{"compound": "clean Cu(111) surface", "system": "one impact of a neutral 25 eV Kr atom, incident along the normal, aimed at a point 0.1 Å from the highest Cu atom, on a line that passes 0.10 Å from Cu at the top and 1.36 Å from Cu 2.1 Å below the top, slab at 0 K", "method": "r2SCAN molecular dynamics", "remark": "one trajectory, not a mean", "final translational energy E_f of scattered Kr [eV]": 0.55, "fraction of incident energy retained by the reflected Kr [%]": 2.2, "polar exit angle θf of scattered Kr, measured from the normal [degrees]": 7, "lab-frame scattering angle of reflected Kr w.r.t. its incident direction [degrees]": 173}